DFT results

rhombohedral PaSc2NaO6 (R3, no. 146) by r²SCAN + spin-orbit coupling -> valence spin splitting 170 meV, conduction spin splitting 46 meV
Rb2YAcSe4 (P2/m) by r²SCAN + spin-orbit coupling -> valence spin splitting 0.00 meV, valence spin splitting coefficient α 0.00 eV Å, conduction spin splitting 0.00 meV, conduction spin splitting coefficient α 0.00 eV Å
rhombohedral CdSrTl2Cl6 (R-3, no. 148) by r²SCAN + spin-orbit coupling -> valence spin splitting 0.00 meV, valence spin splitting coefficient α 0.00 eV Å, conduction spin splitting 0.00 meV, conduction spin splitting coefficient α 0.00 eV Å
orthorhombic CaAsF10B (Pnma, no. 62) by r²SCAN + spin-orbit coupling -> valence spin splitting 0.00 meV, valence spin splitting coefficient α 0.00 eV Å, conduction spin splitting 0.00 meV, conduction spin splitting coefficient α 0.00 eV Å
rhombohedral aluminum nitride (R3m, no. 160) by r²SCAN + spin-orbit coupling -> valence spin splitting 0.00 meV, conduction spin splitting 0.00 meV
orthorhombic CdHg2Se2S (Cmc2_1, no. 36) by r²SCAN + spin-orbit coupling -> valence spin splitting 0.00 meV, valence spin splitting coefficient α 0.12 eV Å, conduction spin splitting 0.00 meV, conduction spin splitting coefficient α 0.71 eV Å
NH4TiOF3 (Pma2) by r²SCAN + spin-orbit coupling -> valence spin splitting 12 meV, conduction spin splitting 5 meV, conduction spin splitting coefficient α 0.07 eV Å
RbSr2Nb3O10 (P4/mmm) by r²SCAN + spin-orbit coupling -> valence spin splitting 0.00 meV, valence spin splitting coefficient α 0.00 eV Å, conduction spin splitting 0.00 meV, conduction spin splitting coefficient α 0.00 eV Å
CaLa2TiO6 (P21/c) by r²SCAN + spin-orbit coupling -> valence spin splitting 0.00 meV, valence spin splitting coefficient α 0.00 eV Å, conduction spin splitting 0.00 meV, conduction spin splitting coefficient α 0.00 eV Å
monoclinic Bi6Sr4Se13 (P2_1/m, no. 11) by r²SCAN + spin-orbit coupling -> valence spin splitting 0.00 meV, valence spin splitting coefficient α 0.00 eV Å, conduction spin splitting 0.00 meV, conduction spin splitting coefficient α 0.00 eV Å
tetragonal PaKSe2S (P4/mmm, no. 123) by r²SCAN + spin-orbit coupling -> valence spin splitting 0.00 meV, valence spin splitting coefficient α 0.00 eV Å, conduction spin splitting 0.00 meV, conduction spin splitting coefficient α 0.00 eV Å
CaMg3GeN4 (I41/a) by r²SCAN + spin-orbit coupling -> valence spin splitting 0.00 meV, valence spin splitting coefficient α 0.00 eV Å, conduction spin splitting 0.00 meV, conduction spin splitting coefficient α 0.00 eV Å